Within RPBE//rev-vdW-DF2, the reaction Rh(acac)3* → Rh(CH3C(O)CHC(CH2)O)(acac)2* + H* on Rh(111) precovered with 15.9 Si per nm² (1.57 nm² cell, acac: acetylacetonate) (remark: the reactant is unbound in this method, so this means little) is found to have an Ea from the adsorbed reactant of 2.42 eV.
The reaction N-H* + Si(nPr)Cl3 → N-Si(nPr)Cl2* + HCl (Si(nPr)Cl3 = trichloro(propyl)silane) on amorphous Si3N4 with 4.3×10¹⁴ cm⁻² NH2 and 4.3×10¹⁴ cm⁻² NH (A = 1.16 nm² per cell) was studied in HSE06-D3(BJ)//r2SCAN+rVV10 (remark: not checked against measurements; its edge-sharing tetrahedra may be unusually reactive; one patch of a glass that a learned potential made; the slab has a lower form), where its final-state energy with products adsorbed, relative to reactants at infinite separation equals -0.55 eV, its reaction energy from the separated reactants to the separated products equals -0.25 eV and its byproduct desorption energy, E_des equals 0.31 eV.
The etch step *Ti + *OH + HCl(g) → *Ti-Cl + H2O(g) (HCl turning OH into H2O; once the site has reacted with 1 HCl) on TiO2 (rutile, P4₂/mnm, clean (110) surface) (surface area of 1.15 nm² per cell) was studied in ωB97M-V//r2SCAN+rVV10 (remark: not checked against measurements; a better way to the gas may need less; no saddle was found; sensitive to the slab's thickness), where its overall activation barrier including product desorption (maximum energy increase from any state to a subsequent one) equals 1.95 eV.
the gas-phase reaction Rh(CO)3 → Rh(CO)2 + CO was studied in ωB97M-V//PBE0-D3(BJ) (remark: not checked against measurements), where its BDE_298 equals 123.0 kJ mol⁻¹, its Gibbs energy change on reaction at 298 K and 1 bar equals 80 kJ mol⁻¹, its Gibbs energy change on reaction at 500 K and 1 bar equals 49 kJ mol⁻¹ and its Gibbs energy change on reaction at 700 K and 1 bar equals 19 kJ mol⁻¹.
Within optB86b-vdW, the 2D heterojunction of monolayer MoS2 and polar α-In2Se3-structured monolayer Al2Se3 ((2×2)/(√3×√3)R30° supercell, polar layer strained to match, polarization pointing toward MoS2 on its tetrahedral side) (remark: not checked against measurements) is found to have an interlayer binding energy per unit area of 19.21 meV/Å², a vertical distance between the nearest atomic planes of adjacent layers of 3.410 Å and an electric potential of the vacuum above relative to the vacuum below of 1.679 V.
Within r2SCAN+rVV10, (W_MoV_Te) pair in suspended monolayer 2H-MoTe2 (remark: such values missed their lab check) is found to have an E(0/−1) - E_VBM of 0.99 eV, an E_CBM - E(0/−1) of 0.19 eV and an ε(0/-1) vs. vacuum of -4.09 eV.
Al(CH3CH(CH2)CH3)(N(CH3)2) adsorbed on Al-terminated Al3Ta(110) was studied in rev-vdW-DF2, where its C-N bond length of the adsorbed species equals 1.48 Å.
Within PBE0-D3(BJ)/SMD//B3LYP-D4 with no outer waters, the aqueous conversion of [In(C6H4NO2)(H2O)4]²⁺ (octahedral, singlet, ligand bound by 1 carboxyl O and 1 ring N) to [In(C6H4NO2)(H2O)5]²⁺ (capped trigonal prismatic, singlet, ligand bound by 1 carboxyl O and 1 ring N) (balanced by liquid water; ligand, in any protonation state: picolinate) (remark: not checked against measurements) is found to have a standard Gibbs energy change (ΔG°, 25 °C) of 16.3 kJ mol⁻¹.
Hf at the Ta position (HfTa) in ferroelectric LiTaO3 (chemical potentials referenced to the elemental phases) was studied in r2SCAN with HSE06 band edges (remark: not checked against measurements), where its midgap formation energy equals -0.36 eV and its q minimizing the formation energy E_f(q) at EF = Eg/2 above the VBM equals -1 e.
Within r²SCAN, Ga-site-doped GaAs (F-43m) with 3.4×10²⁰ Si atoms per cm³ (1.56% of that sublattice) (regularly spaced neutral dopants, constrained to the pristine r2SCAN cell) (remark: not checked against measurements) is found to have a shift of the Fermi level relative to the conduction band edge due to spin-orbit coupling (rigid-band undoped host, same electron count) of -0.001 eV.
Within r²SCAN, Mo on Si's site in WSi2 (I4/mmm) (remark: not checked against measurements; may not be converged with the cell's size) is found to have a dissolution energy of Mo with elemental bulk Mo and Si as reference states of 3.63 eV.
Within HSE06 on r2SCAN geometries, an O atom (bonded to 1 In and 3 Zn at 1.92 to 2.16 Å) in amorphous In-Zn-O with In:Zn = 1:3 (defect-free, melt-quenched sample 2) (remark: such values missed their lab check; a learned potential made the glass) is found to have a ¹⁷O NMR quadrupolar coupling parameter C_Q of -1.10 MHz.
Be on Sc's site in ScAl7N8 (Cm) (an ordered alloy) was studied in DD-RSH-CAM (remark: a lower state may be missing; this method missed its lab check on levels), where its free-to-bound emission linewidth at 300 K (electron capture in charge state 0) equals 0.73 eV.
A Ga atom (with a share of the trapped electrons; neighbours O at 1.82, 1.94 and 2.02 Å; nearest metal Zn at 2.34 Å; 2.41 Å from the defect) at interstitial H (charge -1; as a hydroxyl; nearest metals Ga at 2.4 Å, In at 2.7 Å, In at 2.7 Å, In at 2.8 Å and In at 2.8 Å) in amorphous In-Ga-Zn oxide (In:Ga:Zn = 2:1:1) was studied in HSE06 ΔSCF on r2SCAN geometries (remark: not checked against measurements; a learned potential made the glass; metals trap two of the electrons, and in HSE06 such forms are almost never as stable as charge +1; without the cell's charged background, about 0.2 eV higher per unit of positive charge), where its Ga 2p chemical shift in binding energy, referenced to the average of all Ga sites in the defect-free film equals -0.62 eV.
A Cl atom (in Cl2Si; bonded to Si) of reacted SiCl4 (split into Cl2Si (on Ru) and 2 × Cl (on Al and Ru)) on clean (110) surface of RuAl (surface concentration Γ = 1.00 nm⁻²) was studied in r2SCAN on r2SCAN+rVV10 geometries (remark: other products may be lower), where its ground-state Bader charge of Cl equals -0.74 e, its final-state partial charge on Cl from Bader analysis, including the charge of the core hole equals -0.07 e and its screening electrons gained by the adsorbate with the core hole (Bader count, which overstates charge transfer) equals 0.84.
Within r2SCAN+rVV10, a surface O atom (bonded to 3 Pt; level with the surface's top heavy atom; one of 4 alike) of Pt(111) slab with a p(2×2) array of O adatoms in threefold fcc positions (¼ monolayer) is found to have a bonded O–Pt distance of 2.01 Å.
Within r2SCAN-D4//ωB97X-D3(BJ), the gas-phase dissociative ionization e⁻ + SeMeBr → SeBr⁺ + CH3 + 2 e⁻ (remark: not checked against measurements) is found to have a thermochemical onset at 0 K of 11.37 eV.
Within RPBE at r2SCAN's lattice, F on O's site in monoclinic HfO2 (P21/c) (charge -1, at a 3-fold site of O, C1 symmetry, atom: the defect's F, with 3 Hf and 2 O as neighbours) is found to have an Einstein wavenumber ν̃_E in the stiffest direction with the remaining atoms held fixed of 444 cm⁻¹.
a neutral H atom interacting with a neutral Cs atom in vacuum (lowest of the calculated electronic states) was studied in scalar-relativistic r2SCAN, where its highest occupied one-electron energy level at an internuclear separation of 0.05 Å equals -3.12 eV, its highest occupied one-electron energy level at an internuclear separation of 0.07 Å equals -3.09 eV, its highest occupied one-electron energy level at an internuclear separation of 0.1 Å equals -3.08 eV, its highest occupied one-electron energy level at an internuclear separation of 0.125 Å equals -3.09 eV, its highest occupied one-electron energy level at an internuclear separation of 0.15 Å equals -3.06 eV and its highest occupied one-electron energy level at an internuclear separation of 0.2 Å equals -2.15 eV.
Within HSE06-D3(BJ)//r2SCAN+rVV10, the reaction C2H2(g) → C2H2* (addition to dangling bonds; one C atom bonds to the bare site) at a bare C atom on diamond (111) (H-terminated apart from the reacting site) (C-H at a neighbouring site, 0.88 nm² periodic surface cell) (remark: not checked against measurements) is found to have an energy of adsorption before reaction, with negative values for bound states of -0.24 eV and an overall reaction energy, from the separated reactants to the product of -1.11 eV.
Within HSE06 ΔSCF on r2SCAN+rVV10 geometries, an F atom (bonded to C, and to Al of the surface) of intact adsorbed CH3F on a-Al2O3 functionalized with OH at 7.2 groups/nm² (surface concentration Γ = 0.90 nm⁻²) (remark: its lab check passed, but had no case like this; one small patch, and a learned potential made the glass; the surface is metastable, as it has a lower form) is found to have a F 1s binding energy (referenced to the vacuum level of the adsorbate-free surface, calibrated to one measured line) of 693.24 eV.
Within LAK on r2SCAN geometries, a Ga atom (bonded to 4 O; to 5 O without the defect; 2.37 Å from the defect) at an O vacancy holding one H (charge +1; as H on metal; the missing O was bonded to 1 Ga and 3 Zn; nearest metals Zn at 1.5 Å, Zn at 2.1 Å, Zn at 2.1 Å, Ga at 2.4 Å and Zn at 3.4 Å) in amorphous Ga-Zn-O with Ga:Zn = 1:5 (remark: such values missed their lab check; a learned potential made the glass) is found to have a NQCC C_Q for Ga-71 of -10.2 MHz.
one F atom on free-standing monolayer 1H-MoS2 with O in place of one S of the upper face was studied in transition-state theory on HSE06-D3(BJ) on r2SCAN+rVV10 geometries (remark: not checked against measurements; the atom probably desorbs more easily than it passes; rough, by a factor of ten or more; no tunnelling), where its log10 of the rate of crossing the barrier through the sheet in s⁻¹ (from where it lands from above, 25 °C) equals -43.7 and its log10 of the rate of crossing the barrier through the sheet in s⁻¹ (from where it lands from above, 400 °C) equals -12.7.
the gas-phase dissociative electron attachment e⁻ + Ta(NtBu)(NH2) → Ta(NtBu) + NH2⁻ was studied in ωB97M-V//ωB97X-D3(BJ) (remark: not checked against measurements), where its thermochemical onset at 0 K equals 3.40 eV.
Within HSE, Cu on Ga's site in wurtzite GaN (P63mc) (charge 0, spin 1, about Cs symmetry, nucleus: Cu with 4 N at 1.96 to 1.99 Å, part of the defect and with the most spin) (remark: transition-metal guests' couplings missed their lab check; much of the isotropic part may be the PAW potential's error; the orbital term is left out, and may be large) is found to have an A_iso(⁶³Cu) of -244 MHz.
Within RPBE, B in bcc W (lattice diffusion) (remark: the same calculation in r2SCAN missed its lab check) is found to have a migration barrier of the interstitial B of 1.57 eV.
the dissociation of adsorbed Nb(CH2) into adsorbed Nb and adsorbed CH2 on the Si-terminated NbSi2(10-12) surface was studied in RPBE//rev-vdW-DF2, where its Ea from the adsorbed reactant equals 0.81 eV.
Within r2SCAN+rVV10//rev-vdW-DF2, the surface reaction CNC_ads → CN_ads + C_ads over Ni(111) (remark: not checked against measurements) is found to have a ΔE_rxn (species adsorbed separately) of -0.66 eV.
Within HISS, O-vacancy defect in a-In-Ga-Zn-O of metal composition In:Ga:Zn = 5:1:3 (atomic) (mean value over samples) (remark: a learned potential made the glass; not checked against measurements; some of its traps are shallow in r2SCAN, and may ionise in a larger cell) is found to have an EC − ε(+2/0) with each charge state at its lowest-energy site of -0.17 eV.
Within PBE0-D3(BJ)//ωB97X-D3(BJ), the W(PF3)⁻ + PF3 channel of dissociative attachment to W(PF3)2 in the gas phase (remark: not checked against measurements; a ground state's spin is unsure) is found to have a thermochemical onset at 0 K of 0.46 eV.
the gas-phase dissociation InBr3(py) → InBr2(py) + Br (py: pyridine) was studied in ωB97M-V//ωB97X-D3(BJ) (remark: not checked against measurements), where its D_0 equals 3.44 eV.
Within r2SCAN + Boltzmann transport with a constant mean free path, tetragonal Pt5TlSi (P4/mmm) (after r2SCAN structural relaxation) (remark: not checked against measurements) is found to have a transverse orbital magnetoresistance Δρ/ρ at Bλ = 100 T nm (averaged over three axes) of 1.6 %, a transverse orbital magnetoresistance Δρ/ρ at Bλ = 1000 T nm (averaged over three axes) of 42 %, a longitudinal orbital magnetoresistance Δρ/ρ at Bℓ = 100 T nm, averaged over three axes of 0.46 % and a longitudinal orbital magnetoresistance Δρ/ρ at Bℓ = 1000 T nm, averaged over three axes of 12 %.